Relaxed structures from a DFT study of an ordered alloy with Pd on 1 of 16 W sites in W (Im-3m); neutral W15Pd cell of symmetry Pm-3m, in tension along [100]

They can include metastable forms, forms that only their symmetry keeps from distorting, and reference structures, such as a clean host or a free molecule. Many lattices were held, and may come from another functional.

The crystal with its guest (W15Pd), relaxed in r2SCAN with the lattice free:
{"group": "Pm-3m", "cell": {"a": 6.329}, "sites": [["Pd", "1a", 0, 0, 0], ["W", "1b", 0.5, 0.5, 0.5], ["W", "3c", 0, 0.5, 0.5], ["W", "3d", 0, 0, 0.5], ["W", "8g", 0.252, 0.252, 0.252]]}

The crystal with its guest (W15Pd), relaxed in r2SCAN with its tensile strain held at 1% and its other strains free:
{"group": "P4/mmm", "cell": {"a": 6.31, "c": 6.393}, "sites": [["Pd", "1a", 0, 0, 0], ["W", "1b", 0, 0, 0.5], ["W", "1c", 0.5, 0.5, 0], ["W", "1d", 0.5, 0.5, 0.5], ["W", "2e", 0, 0.5, 0.5], ["W", "2f", 0, 0.5, 0], ["W", "8r", 0.2519, 0.2519, 0.2522]]}

The crystal with its guest (W15Pd), relaxed in r2SCAN with its tensile strain held at 2.5% and its other strains free:
{"group": "P4/mmm", "cell": {"a": 6.281, "c": 6.488}, "sites": [["Pd", "1a", 0, 0, 0], ["W", "1b", 0, 0, 0.5], ["W", "1c", 0.5, 0.5, 0], ["W", "1d", 0.5, 0.5, 0.5], ["W", "2e", 0, 0.5, 0.5], ["W", "2f", 0, 0.5, 0], ["W", "8r", 0.2517, 0.2517, 0.2526]]}

The crystal with its guest (W15Pd), relaxed in r2SCAN with its tensile strain held at 5% and its other strains free:
{"group": "P4/mmm", "cell": {"a": 6.234, "c": 6.646}, "sites": [["Pd", "1a", 0, 0, 0], ["W", "1b", 0, 0, 0.5], ["W", "1c", 0.5, 0.5, 0], ["W", "1d", 0.5, 0.5, 0.5], ["W", "2e", 0, 0.5, 0.5], ["W", "2f", 0, 0.5, 0], ["W", "8r", 0.2511, 0.2511, 0.2533]]}

The crystal with its guest (W15Pd), relaxed in r2SCAN with its tensile strain held at 7.5% and its other strains free:
{"group": "P4/mmm", "cell": {"a": 6.186, "c": 6.804}, "sites": [["Pd", "1a", 0, 0, 0], ["W", "1b", 0, 0, 0.5], ["W", "1c", 0.5, 0.5, 0], ["W", "1d", 0.5, 0.5, 0.5], ["W", "2e", 0, 0.5, 0.5], ["W", "2f", 0, 0.5, 0], ["W", "8r", 0.2506, 0.2506, 0.2542]]}

The crystal with its guest (W15Pd), relaxed in r2SCAN with its tensile strain held at 10% and its other strains free:
{"group": "P4/mmm", "cell": {"a": 6.133, "c": 6.962}, "sites": [["Pd", "1a", 0, 0, 0], ["W", "1b", 0, 0, 0.5], ["W", "1c", 0.5, 0.5, 0], ["W", "1d", 0.5, 0.5, 0.5], ["W", "2e", 0, 0.5, 0.5], ["W", "2f", 0, 0.5, 0], ["W", "8r", 0.25, 0.25, 0.2557]]}

The crystal with its guest (W15Pd), relaxed in r2SCAN with its tensile strain held at 12.5% and its other strains free:
{"group": "P4/mmm", "cell": {"a": 6.078, "c": 7.121}, "sites": [["Pd", "1a", 0, 0, 0], ["W", "1b", 0, 0, 0.5], ["W", "1c", 0.5, 0.5, 0], ["W", "1d", 0.5, 0.5, 0.5], ["W", "2e", 0, 0.5, 0.5], ["W", "2f", 0, 0.5, 0], ["W", "8r", 0.2493, 0.2493, 0.2569]]}

The crystal with its guest (W15Pd), relaxed in r2SCAN with its tensile strain held at 17.5% and its other strains free:
{"group": "P4/mmm", "cell": {"a": 5.955, "c": 7.437}, "sites": [["Pd", "1a", 0, 0, 0], ["W", "1b", 0, 0, 0.5], ["W", "1c", 0.5, 0.5, 0], ["W", "1d", 0.5, 0.5, 0.5], ["W", "2e", 0, 0.5, 0.5], ["W", "2f", 0, 0.5, 0], ["W", "8r", 0.2484, 0.2484, 0.2553]]}

The crystal with its guest (W15Pd), relaxed in r2SCAN with its tensile strain held at 15% and its other strains free:
{"group": "P4/mmm", "cell": {"a": 6.02, "c": 7.279}, "sites": [["Pd", "1a", 0, 0, 0], ["W", "1b", 0, 0, 0.5], ["W", "1c", 0.5, 0.5, 0], ["W", "1d", 0.5, 0.5, 0.5], ["W", "2e", 0, 0.5, 0.5], ["W", "2f", 0, 0.5, 0], ["W", "8r", 0.2487, 0.2487, 0.257]]}

The crystal with its guest (W15Pd), relaxed in PBEsol with the lattice free:
{"group": "Pm-3m", "cell": {"a": 6.302}, "sites": [["Pd", "1a", 0, 0, 0], ["W", "1b", 0.5, 0.5, 0.5], ["W", "3c", 0, 0.5, 0.5], ["W", "3d", 0, 0, 0.5], ["W", "8g", 0.2521, 0.2521, 0.2521]]}

The crystal with its guest (W15Pd), relaxed in PBEsol with its tensile strain held at 1% and its other strains free:
{"group": "P4/mmm", "cell": {"a": 6.283, "c": 6.365}, "sites": [["Pd", "1a", 0, 0, 0], ["W", "1b", 0, 0, 0.5], ["W", "1c", 0.5, 0.5, 0], ["W", "1d", 0.5, 0.5, 0.5], ["W", "2e", 0, 0.5, 0.5], ["W", "2f", 0, 0.5, 0], ["W", "8r", 0.252, 0.252, 0.2524]]}

The crystal with its guest (W15Pd), relaxed in PBEsol with its tensile strain held at 2.5% and its other strains free:
{"group": "P4/mmm", "cell": {"a": 6.253, "c": 6.46}, "sites": [["Pd", "1a", 0, 0, 0], ["W", "1b", 0, 0, 0.5], ["W", "1c", 0.5, 0.5, 0], ["W", "1d", 0.5, 0.5, 0.5], ["W", "2e", 0, 0.5, 0.5], ["W", "2f", 0, 0.5, 0], ["W", "8r", 0.2518, 0.2518, 0.2528]]}

The crystal with its guest (W15Pd), relaxed in PBEsol with its tensile strain held at 5% and its other strains free:
{"group": "P4/mmm", "cell": {"a": 6.205, "c": 6.618}, "sites": [["Pd", "1a", 0, 0, 0], ["W", "1b", 0, 0, 0.5], ["W", "1c", 0.5, 0.5, 0], ["W", "1d", 0.5, 0.5, 0.5], ["W", "2e", 0, 0.5, 0.5], ["W", "2f", 0, 0.5, 0], ["W", "8r", 0.2513, 0.2513, 0.2535]]}

The crystal with its guest (W15Pd), relaxed in PBEsol with its tensile strain held at 7.5% and its other strains free:
{"group": "P4/mmm", "cell": {"a": 6.155, "c": 6.775}, "sites": [["Pd", "1a", 0, 0, 0], ["W", "1b", 0, 0, 0.5], ["W", "1c", 0.5, 0.5, 0], ["W", "1d", 0.5, 0.5, 0.5], ["W", "2e", 0, 0.5, 0.5], ["W", "2f", 0, 0.5, 0], ["W", "8r", 0.2507, 0.2507, 0.2544]]}

The crystal with its guest (W15Pd), relaxed in PBEsol with its tensile strain held at 10% and its other strains free:
{"group": "P4/mmm", "cell": {"a": 6.101, "c": 6.933}, "sites": [["Pd", "1a", 0, 0, 0], ["W", "1b", 0, 0, 0.5], ["W", "1c", 0.5, 0.5, 0], ["W", "1d", 0.5, 0.5, 0.5], ["W", "2e", 0, 0.5, 0.5], ["W", "2f", 0, 0.5, 0], ["W", "8r", 0.2499, 0.2499, 0.2556]]}

The crystal with its guest (W15Pd), relaxed in PBEsol with its tensile strain held at 15% and its other strains free:
{"group": "P4/mmm", "cell": {"a": 5.98, "c": 7.248}, "sites": [["Pd", "1a", 0, 0, 0], ["W", "1b", 0, 0, 0.5], ["W", "1c", 0.5, 0.5, 0], ["W", "1d", 0.5, 0.5, 0.5], ["W", "2e", 0, 0.5, 0.5], ["W", "2f", 0, 0.5, 0], ["W", "8r", 0.2488, 0.2488, 0.2559]]}

The crystal with its guest (W15Pd), relaxed in PBEsol with its tensile strain held at 17.5% and its other strains free:
{"group": "P4/mmm", "cell": {"a": 5.91, "c": 7.405}, "sites": [["Pd", "1a", 0, 0, 0], ["W", "1b", 0, 0, 0.5], ["W", "1c", 0.5, 0.5, 0], ["W", "1d", 0.5, 0.5, 0.5], ["W", "2e", 0, 0.5, 0.5], ["W", "2f", 0, 0.5, 0], ["W", "8r", 0.2487, 0.2487, 0.2528]]}

The crystal with its guest (W15Pd), relaxed in PBEsol with its tensile strain held at 12.5% and its other strains free:
{"group": "P4/mmm", "cell": {"a": 6.042, "c": 7.09}, "sites": [["Pd", "1a", 0, 0, 0], ["W", "1b", 0, 0, 0.5], ["W", "1c", 0.5, 0.5, 0], ["W", "1d", 0.5, 0.5, 0.5], ["W", "2e", 0, 0.5, 0.5], ["W", "2f", 0, 0.5, 0], ["W", "8r", 0.2493, 0.2493, 0.2561]]}

The crystal with its guest (W15Pd), relaxed in RPBE with the lattice free:
{"group": "Pm-3m", "cell": {"a": 6.39}, "sites": [["Pd", "1a", 0, 0, 0], ["W", "1b", 0.5, 0.5, 0.5], ["W", "3c", 0, 0.5, 0.5], ["W", "3d", 0, 0, 0.5], ["W", "8g", 0.2521, 0.2521, 0.2521]]}

The crystal with its guest (W15Pd), relaxed in RPBE with its tensile strain held at 1% and its other strains free:
{"group": "P4/mmm", "cell": {"a": 6.37, "c": 6.453}, "sites": [["Pd", "1a", 0, 0, 0], ["W", "1b", 0, 0, 0.5], ["W", "1c", 0.5, 0.5, 0], ["W", "1d", 0.5, 0.5, 0.5], ["W", "2e", 0, 0.5, 0.5], ["W", "2f", 0, 0.5, 0], ["W", "8r", 0.252, 0.252, 0.2524]]}

The crystal with its guest (W15Pd), relaxed in RPBE with its tensile strain held at 2.5% and its other strains free:
{"group": "P4/mmm", "cell": {"a": 6.339, "c": 6.549}, "sites": [["Pd", "1a", 0, 0, 0], ["W", "1b", 0, 0, 0.5], ["W", "1c", 0.5, 0.5, 0], ["W", "1d", 0.5, 0.5, 0.5], ["W", "2e", 0, 0.5, 0.5], ["W", "2f", 0, 0.5, 0], ["W", "8r", 0.2518, 0.2518, 0.2529]]}

The crystal with its guest (W15Pd), relaxed in RPBE with its tensile strain held at 5% and its other strains free:
{"group": "P4/mmm", "cell": {"a": 6.291, "c": 6.709}, "sites": [["Pd", "1a", 0, 0, 0], ["W", "1b", 0, 0, 0.5], ["W", "1c", 0.5, 0.5, 0], ["W", "1d", 0.5, 0.5, 0.5], ["W", "2e", 0, 0.5, 0.5], ["W", "2f", 0, 0.5, 0], ["W", "8r", 0.2513, 0.2513, 0.2536]]}

The crystal with its guest (W15Pd), relaxed in RPBE with its tensile strain held at 7.5% and its other strains free:
{"group": "P4/mmm", "cell": {"a": 6.241, "c": 6.869}, "sites": [["Pd", "1a", 0, 0, 0], ["W", "1b", 0, 0, 0.5], ["W", "1c", 0.5, 0.5, 0], ["W", "1d", 0.5, 0.5, 0.5], ["W", "2e", 0, 0.5, 0.5], ["W", "2f", 0, 0.5, 0], ["W", "8r", 0.2507, 0.2507, 0.2545]]}

The crystal with its guest (W15Pd), relaxed in RPBE with its tensile strain held at 10% and its other strains free:
{"group": "P4/mmm", "cell": {"a": 6.187, "c": 7.029}, "sites": [["Pd", "1a", 0, 0, 0], ["W", "1b", 0, 0, 0.5], ["W", "1c", 0.5, 0.5, 0], ["W", "1d", 0.5, 0.5, 0.5], ["W", "2e", 0, 0.5, 0.5], ["W", "2f", 0, 0.5, 0], ["W", "8r", 0.25, 0.25, 0.256]]}

The crystal with its guest (W15Pd), relaxed in RPBE with its tensile strain held at 12.5% and its other strains free:
{"group": "P4/mmm", "cell": {"a": 6.129, "c": 7.188}, "sites": [["Pd", "1a", 0, 0, 0], ["W", "1b", 0, 0, 0.5], ["W", "1c", 0.5, 0.5, 0], ["W", "1d", 0.5, 0.5, 0.5], ["W", "2e", 0, 0.5, 0.5], ["W", "2f", 0, 0.5, 0], ["W", "8r", 0.2493, 0.2493, 0.2569]]}

The crystal with its guest (W15Pd), relaxed in RPBE with its tensile strain held at 17.5% and its other strains free:
{"group": "P4/mmm", "cell": {"a": 6.001, "c": 7.508}, "sites": [["Pd", "1a", 0, 0, 0], ["W", "1b", 0, 0, 0.5], ["W", "1c", 0.5, 0.5, 0], ["W", "1d", 0.5, 0.5, 0.5], ["W", "2e", 0, 0.5, 0.5], ["W", "2f", 0, 0.5, 0], ["W", "8r", 0.2487, 0.2487, 0.2547]]}

The crystal with its guest (W15Pd), relaxed in RPBE with its tensile strain held at 16.25% and its other strains free:
{"group": "P4/mmm", "cell": {"a": 6.038, "c": 7.428}, "sites": [["Pd", "1a", 0, 0, 0], ["W", "1b", 0, 0, 0.5], ["W", "1c", 0.5, 0.5, 0], ["W", "1d", 0.5, 0.5, 0.5], ["W", "2e", 0, 0.5, 0.5], ["W", "2f", 0, 0.5, 0], ["W", "8r", 0.2487, 0.2487, 0.2568]]}

The crystal with its guest (W15Pd), relaxed in RPBE with its tensile strain held at 15% and its other strains free:
{"group": "P4/mmm", "cell": {"a": 6.069, "c": 7.348}, "sites": [["Pd", "1a", 0, 0, 0], ["W", "1b", 0, 0, 0.5], ["W", "1c", 0.5, 0.5, 0], ["W", "1d", 0.5, 0.5, 0.5], ["W", "2e", 0, 0.5, 0.5], ["W", "2f", 0, 0.5, 0], ["W", "8r", 0.2489, 0.2489, 0.257]]}
